Calculated properties

- monoclinic HfO2 (P21/c), Sn on Hf's site next to interstitial Li, net spin 0 μB at charge +1 and 1 μB at charge 0: HISS (remark: one charge is never the lowest (negative U); from an extrapolated curve; such barriers missed their lab check, and real ones can be far lower) classical capture barrier from the configuration-coordinate curves (electron capture at charge +1) 0.01 eV, Marcus capture barrier (electron capture at charge +1) 0.01 eV
- 1 ML H(fcc)/Ru(0001), O atom (in a molecule with no bond to the surface; bonded to C) of intact adsorbed benzaldehyde, 0.99 nm⁻² coverage: PBEsol ΔSCF on r2SCAN+rVV10 geometries (remark: not checked against measurements; a charge-transfer final state, so the main line may lie higher) core-level O 1s binding-energy shift (relative to O bonded to C in gaseous benzaldehyde, after adding the adsorbate-free surface's work function) -1.86 eV
- amorphous HfAl2O5, reaction Hf-O + NH3 → Hf-NH2 + H-O of one molecule with one Hf-O bond, at one 1.96 Å bond picked for a low product, with the attacked Hf bonded to 6 O, and the leaving O to 2 Hf at an angle of 139° to the bond: PBE0-D3(BJ) on r2SCAN+rVV10 geometries (remark: not checked against measurements; a learned potential made the glass; other bonds change too; the search is unsure in glasses with a metal) energy of the molecule beside the bond before it reacts (relative to the free gas and the empty glass) 0.77 eV
- alpha-Al$_{2}$O$_{3}$, Ca–Ga defect pair (Ca$_{\mathrm{Al}}$–Ga$_{\mathrm{Al}}$), charge -1, atom: Ca with 6 O at 2.08 to 2.29 Å, part of the defect: HSE06 ΔSCF on r2SCAN geometries (remark: such values missed their lab check, which had only other elements) core-level Ca 2p binding-energy shift (relative to Ca on Al's site at charge -1) 0.03 eV
- 4H-SiC (P63mc), interstitial Ni, 4H polytype, charge +1, 1 unpaired electron, no free-carrier scattering, averaged over directions: PBEsol (partly with r2SCAN force constants) + T-matrix and Boltzmann transport (remark: the same calculation in r2SCAN missed its lab check on dopants that give free carriers; the defect's scattering is probably a little low; leaves out scattering by the defect's spin or reorientation; rough, as its electronic state depends on the k-points; sensitive to a small gap between the defect's levels) lattice thermal conductivity at 300 K (1e17 defects/cm³) 422 W/(m K), lattice thermal conductivity at 300 K (1e18 defects/cm³) 397 W/(m K), lattice thermal conductivity at 300 K (1e19 defects/cm³) 308 W/(m K), lattice thermal conductivity at 300 K (1e20 defects/cm³) 168 W/(m K)
- polar orthorhombic (Pca21) Hf$_{0.5}$Zr$_{0.5}$O$_{2}$ with Ge on 3.12% of the cation sites and Ce on 3.12% of the cation sites, cell and ions relaxed to zero stress, single Hf$_{15}$Zr$_{15}$GeCeO$_{64}$ SQS cell, single-domain state, 1 along the long axis, 3 along P measured from the fluorite phase: DFT (LDA) (remark: not checked against measurements) elastic constant C11 388 GPa, elastic constant C22 396 GPa, elastic constant C33 384 GPa, elastic constant C23 138 GPa, elastic constant C13 127 GPa, elastic constant C12 159 GPa
- C (Fd$\bar{3}$m), Se on a lattice site (Se$_{\mathrm{C}}$), 1 × 10²⁰ cm⁻³ defects in the +1 charge state, 1 unpaired electron each, excluding scattering by free carriers: PBEsol (partly with r2SCAN force constants) + T-matrix and Boltzmann transport (remark: the same calculation in r2SCAN missed its lab check on dopants that give free carriers; leaves out scattering by the defect's spin or reorientation; from a small supercell, whose images affect the defect strongly) reduction of the lattice thermal conductivity at 300 K 86 %, added thermal resistivity at 300 K 2.6 m K/kW
- B1-phase ZnO with Y occupying 8.33% of the cation sites and 4.17% of the cation sites vacant for charge compensation, fully relaxed, single Zn$_{42}$Y$_{4}$O$_{48}$ SQS: HSE06 on r2SCAN+rVV10 geometries (remark: not checked against measurements) highest filled level relative to the wurtzite phase's (aligned at the anions) -0.04 eV, lowest empty level relative to the wurtzite phase's (aligned at the anions) 0.36 eV
- free-standing (001) slab of polar orthorhombic (Pca21) Hf$_{0.5}$Zr$_{0.5}$O$_{2}$ with 6 cation layers, polar axis c, Hf and Zr in alternate planes, 1×2 cell, with 2 × (OH⁻ added on the positive face and H⁺ added on the negative face), doped with 1 N for O and 1 F for O per 53 Å² cell, dopants in the outermost cation layer at the polarization's negative face: r2SCAN on r2SCAN+rVV10 geometries (remark: the same calculation in r2SCAN+rVV10 missed its lab check) segregation energy from the film's middle (negative if favorable) -1.641 eV per N
- (CH$_{3}$)$_{3}$CNH$_{2}$ adsorbed at Rh(111) with 2.5 nm⁻² of pre-adsorbed Me-amd, 1.57 nm² cell, Me-amd: N,N'-dimethylacetamidinate: optB88-vdW//rev-vdW-DF2 (remark: the same calculation in rev-vdW-DF2 missed its lab check on clean surfaces) adsorption energy (negative if bound) -1.24 eV
- amorphous-phase Hf$_{2}$Si$_{2}$O$_{5}$N$_{2}$, reaction Si-O + NH3 → Si-NH2 + H-O of one molecule with one Si-O bond, reaction at one typical bond 1.6 Å long, with 2 O and 2 N around the attacked silicon and 1 Si and 2 Hf around the outgoing oxygen, whose remaining bonds lie 94° and 154° from the reacting bond: r2SCAN on r2SCAN+rVV10 geometries (remark: barely checked against measurements; a learned potential made the glass; other bonds change too; probably about 0.2 eV too low, to judge by coupled cluster on molecules; the search is unsure in glasses with a metal; the highest of 3 saddles; a higher saddle may lie on the way) transition-state energy (relative to the free gas and the empty glass) 2.71 eV
- the gas-phase ligand exchange RhH2Cl + SiH4 → RhH3 + SiH3Cl: PBE0-D3(BJ)//ωB97X-D3(BJ) (remark: not checked against measurements) reaction enthalpy at 298 K -51.0 kJ/mol
- SiH$_{4}$* → SiH$_{3}$* + H* on Mo$_{3}$Si(110), Si-terminated, 3.0 CO nm⁻² precoverage, slab area 1.35 × 10⁻¹⁴ cm² per cell: optB88-vdW//rev-vdW-DF2 (remark: the same calculation in rev-vdW-DF2 missed its lab check on clean surfaces' barriers; the top lies below the separated reactants or products) activation barrier from the adsorbed reactant 0.20 eV, reverse activation barrier from the separately adsorbed products -0.03 eV, energy of the transition state relative to the gas-phase reactant -1.04 eV, energy of the transition state less that on the clean surface, both relative to the gas 0.00 eV
- N-for-Si substitution near the SiO$_{2}$/Si(001) interface, 1.5 Å into the Si from interface 2, at a site bonded to 2 O + 2 Si, Fermi level at the VBM of Si, against N2 molecules and Si: DFT-HSE06 (remark: one site in one model; a nearby site is lower; a lower state of another sort isn't counted; includes a wider rearrangement of the stack; its rebonding leaves an atom further out short of a bond; not checked against measurements) formation energy (charge -1) 2.68 eV
- AlSb (aluminum antimonide), Co replacing Al (Co$_{\mathrm{Al}}$), 1 × 10^20 defects per cm^3, each with charge -1 and 3 unpaired electrons, no phonon scattering by free carriers: PBEsol (partly with r2SCAN force constants) + T-matrix and Boltzmann transport (remark: the same calculation in r2SCAN missed its lab check on dopants that give free carriers; leaves out scattering by the defect's spin or reorientation) lattice thermal conductivity at 300 K (with only the defect's mass change) 37.0 W/(m K)
- amorphous oxide of In and Ga in the atomic ratio 2:1, O atom (bonded to 3 In at 2.03 to 2.09 Å), melt-quench model no. 5, without defects: HSE06 on r2SCAN geometries (remark: such values missed their lab check; a learned potential made the glass) quadrupole coupling C_Q of ¹⁷O 5.89 MHz
- an O vacancy near the interface of SiO2 on Si0.75Ge0.25(001) strained to Si, 2.0 Å into the amorphous SiO2 from interface 1, total charge +1, reaction: among the atoms of Si-H-Si, a step that breaks Si-H and forms Si-Si and O-H: HISS + transition-state theory with a kT/h prefactor (remark: one path at one site in one model; a more direct path may be much lower; not checked against measurements) log10 of the zero-point-corrected forward rate per second (at 125 °C) -24.2, log10 of the zero-point-corrected forward rate per second (at 400 °C) -8.8
- As on Se's site in free-standing monolayer 1T-HfSe2: DFT-HSE06 (remark: depends on the cell's size; a lower bound, as the guest's own compounds aren't counted; not checked against measurements) formation energy when neutral (Hf-rich, with As from solid As) 0.30 eV, formation energy when neutral (Se-rich, with As from solid As) 2.62 eV
- bare (101) surface of anatase TiO$_{2}$, C atom (bonded to 3 H and N; one of 6 alike) of intact adsorbed SiH(NMe2)3, 0.86 nm⁻² coverage: HSE06 ΔSCF on r2SCAN+rVV10 geometries (remark: not checked against measurements; at best metastable, as a reacted form is lower) core-level C 1s binding-energy shift (relative to C bonded to 3 H and N in gaseous SiH(NMe2)3) -0.23 eV
- single Ti adatom on clean NiAl(110): transition-state theory on RPBE with r2SCAN+rVV10's prefactor (remark: the same calculation in r2SCAN+rVV10 missed its lab check on barriers) rate per path of hopping in the second easiest direction (25 °C) 320 s⁻¹, rate per path of hopping in the second easiest direction (100 °C) 32000 s⁻¹, rate per path of hopping in the second easiest direction (250 °C) 6.2e+06 s⁻¹, rate per path of hopping in the second easiest direction (400 °C) 1.2e+08 s⁻¹
- the aqueous cleavage of the Si-N bond of SiF3-N(SiH3)2 (a cluster model of silicon nitride) by water, 2 further explicit waters, in pure water, associative path: r2SCAN-D4/SMD//B3LYP-D4 (remark: this method missed its lab check) Gibbs energy of the third intermediate relative to the separated reactants (adduct, 25 °C) 4.8 kJ/mol, Gibbs energy of the fourth transition state relative to the separated reactants (2 H transfers, 25 °C) 23.7 kJ/mol, Gibbs energy of the fourth intermediate relative to the separated reactants (adduct, 25 °C) 2.5 kJ/mol, Gibbs energy of the fifth transition state relative to the separated reactants (Si-N breaks, 25 °C) 4.6 kJ/mol, Gibbs energy of the product complex relative to the separated reactants (25 °C) -25.3 kJ/mol
- N on O's site near the interface of amorphous HfO2 on amorphous InGa3Zn2O8, 6.4 Å into the amorphous InGa3Zn2O8 from interface 1, at a site bonded to 2 Ga + 1 In: DFT-HSE06 (remark: one site in one model) net spin moment (charge state -1) 0.00 μB, length of the N atom's shortest bond, to Ga (charge state -1) 1.863 Å, intrinsic atomic orbital (IAO) charge of the N atom (charge state -1) -1.05 e
- Li segregated at the Σ5 (310)[001] symmetric tilt grain boundary in fcc Cu, solute swapped for a Cu atom 3.3 Å from the plane of the boundary, one per 0.81 nm² of boundary area: DFT-r2SCAN (remark: this method missed its lab check) segregation energy from a substitutional site in bulk Cu (negative if bound) 0.02 eV
- a Ge dangling bond (backed by two Si and one Ge) near the interface of SiO2 on relaxed Si0.5Ge0.5(001), 0.5 Å into the Si0.5Ge0.5 from interface 2, total charge 0, reaction: Ge• + NH3 → Ge-NH2 + H: HISS (remark: one path at one site in one model; the bonds that change differ from those named; the released atom ends up bonded, not free; not checked against measurements) energy of the transition state relative to the neutral dangling bond alone and NH3 in the gas 1.27 eV, energy of the final state relative to the neutral dangling bond alone and NH3 in the gas 0.66 eV